Computed values

gamma-tellurium dioxide, copper at an interstitial site, defect formation energy minimized over growth conditions by r2SCAN with HSE06 band edges => E_form at the VBM (q = -1) 5.20 eV
scheelite lutetium niobate, niobium-on-lutetium antisite defect, defect formation energy minimized over growth conditions by r2SCAN with HSE06 band edges (remark: further charges may be stable) => E_form at the VBM (q = +1) -2.97 eV, E_form at the VBM (q = 0) 1.22 eV
rutile titania, sulfur dopant on an oxygen site, defect formation energy minimized over growth conditions by r2SCAN with HSE06 band edges (remark: further charges may be stable) => E_form at the VBM (q = +4) -6.55 eV, E_form at the VBM (q = +2) -1.29 eV, E_form at the VBM (q = +1) 0.69 eV, E_form at the VBM (q = 0) 2.20 eV
scandium vanadate (ScVO₄) (Cmcm, no. 63), molybdenum dopant on a vanadium site, defect formation energy minimized over growth conditions by r2SCAN with HSE06 band edges (remark: further charges may be stable) => E_form at the VBM (q = +1) -2.93 eV, E_form at the VBM (q = 0) 0.86 eV